Calculated properties

anatase phase of TiO2, unstressed I41/amd structure by PBEsol (remark: not checked against measurements) -> lowest zone-center optical phonon frequency of the 24-atom cell without LO-TO splitting 69 cm^-1, maximum zone-center optical frequency ω_max for the 24-atom cell excluding LO-TO splitting 807 cm^-1
CaTiO3 crystallized in a perovskite lattice, (110) film clamped to the lattice of SrRuO3, space group Pna21 by PBEsol (remark: not checked against measurements) -> lowest zone-center optical phonon frequency of the 20-atom cell without LO-TO splitting 94 cm^-1, maximum zone-center optical frequency ω_max for the 20-atom cell excluding LO-TO splitting 778 cm^-1
perovskite-type SrTiO3 co-doped on the Ti sublattice with 1 Mg and 2 Nb per 4 formula units, minimum-energy configuration among those examined, symmetry P1, at zero applied stress by PBEsol (remark: not checked against measurements) -> lowest zone-center optical phonon frequency of the 20-atom cell without LO-TO splitting 34 cm^-1, maximum zone-center optical frequency ω_max for the 20-atom cell excluding LO-TO splitting 817 cm^-1
perovskite LaScO3, (111) film at -2% biaxial strain, space group P21/c by PBEsol (remark: not checked against measurements) -> lowest zone-center optical phonon frequency of the 20-atom cell without LO-TO splitting 93 cm^-1, maximum zone-center optical frequency ω_max for the 20-atom cell excluding LO-TO splitting 681 cm^-1